{"compound": "CdTe (cadmium(II) telluride)", "method": "DFT (PBEsol)", "electron band mass [m0]": 0.05, "experimental value": "electron mass = 0.11 m_e (zincblende, 300 K)"}
{"compound": "Al1 As3 Ga2", "space_group": "I-4m2, no. 119", "method": "DFT (PBEsol)", "electron band mass [m0]": 0.05}
{"compound": "zinc-blende AlP", "space_group": "F-43m", "system": "+1.5% biaxial strain in the (001) plane", "method": "DFT (PBE)", "remark": "doubtful: the result may have an error that comes from the set-up or the analysis", "electron band mass [m0]": 0.36}
{"compound": "3C-SiC", "space_group": "F-43m", "system": "-2.4% uniaxial strain along [110]", "method": "r2SCAN meta-GGA", "electron band mass [m0]": 0.29, "experimental value": "unstrained SiC (zincblende, F-43m): electron mass = 0.31 m_e"}
{"compound": "In1 N2 Sc1", "space_group": "P4/nmm, no. 129", "method": "LAK", "electron band mass [m0]": 0.37}
{"compound": "PbTiO3 (lead(II) titanate)", "space_group": "P4mm, no. 99", "system": "12 GPa", "method": "r2SCAN meta-GGA", "remark": "doubtful", "electron band mass [m0]": 0.71}
{"compound": "rock-salt SrTe", "space_group": "Fm-3m", "system": "-0.8% biaxial strain in the (001) plane", "method": "LDA (VWN)", "remark": "doubtful", "electron band mass [m0]": 0.33}
{"compound": "K2PdBr4 (dipotassium tetrabromopalladate)", "space_group": "P4/mmm, no. 123", "system": "under uniaxial strain of +3% in the [001] direction", "method": "WC", "electron band mass [m0]": 0.77}
{"compound": "wurtzite AlN", "space_group": "P63mc", "system": "+1% biaxial strain in the (0001) plane", "method": "DFT (PBEsol)", "electron band mass [m0]": 0.29}
{"compound": "sphalerite (zinc monosulfide)", "method": "revPBE+D3(BJ)", "electron band mass [m0]": 0.18, "experimental value": "electron mass = 0.34 m_e (cubic)"}
{"compound": "GaP (gallium monophosphide)", "system": "-1.6% (001) biaxial strain", "method": "r2SCAN meta-GGA", "electron band mass [m0]": 0.30, "experimental value": "GaP (F-43m): electron mass = 0.25 m_e (n-type, cyclotron mass, B along [100], pulsed-field cyclotron resonance)"}
{"compound": "C2 Si1 Ti1", "space_group": "P3m1, no. 156", "system": "under uniaxial strain of -1% in the [0001] direction", "method": "GLLB-SC", "remark": "doubtful", "electron band mass [m0]": 0.34}
{"compound": "vacancy-ordered double perovskite cesium chlorostannate", "system": "1.5 GPa", "method": "DFT (PBEsol)", "electron band mass [m0]": 0.45}
{"compound": "Al3 P2 Sb1", "space_group": "I-4m2, no. 119", "method": "RPBE", "remark": "doubtful", "electron band mass [m0]": 0.35}
{"compound": "KBiS2", "space_group": "R-3m", "system": "on the lattice of TlBiS2", "method": "DFT (PBE)", "electron band mass [m0]": 0.25}
{"compound": "Al2 In1 N4 Sc1", "space_group": "P4mm, no. 99", "method": "DFT (PBEsol)", "remark": "doubtful", "electron band mass [m0]": 0.27}
{"compound": "C2 Si1 Zr1", "space_group": "P3m1, no. 156", "method": "DFT (PBEsol)", "remark": "doubtful", "electron band mass [m0]": 0.23}
{"compound": "SrPb3Te4", "space_group": "Pm-3m", "method": "DFT (PBEsol)", "electron band mass [m0]": 0.13}
{"compound": "Al1 In2 P3", "space_group": "I-4m2, no. 119", "method": "DFT (PBE)", "electron band mass [m0]": 0.10}
{"compound": "ScTaO4 (scandium orthotantalate)", "space_group": "I-4m2, no. 119", "method": "r2SCAN meta-GGA", "remark": "doubtful", "electron band mass [m0]": 0.52}
{"compound": "ZnGeN2", "space_group": "R-3m", "system": "+2.4% biaxial strain in the (0001) plane, other dimensions held", "method": "RPBE", "electron band mass [m0]": 0.61}
{"compound": "rhombohedral potassium metaniobate", "system": "4 GPa", "method": "DFT (PBEsol)", "electron band mass [m0]": 0.55}
{"compound": "cristobalite-type BPO4", "space_group": "I-4", "system": "+0.5% biaxial strain in the (001) plane", "method": "DFT (PBEsol)", "electron band mass [m0]": 0.58}
{"compound": "hexagonal trilithium antimonide", "space_group": "P63/mmc, no. 194", "method": "GLLB-SC", "electron band mass [m0]": 0.31}